GaP, 2D sheet by PBE+D3(BJ) => electron affinity 4.15 eV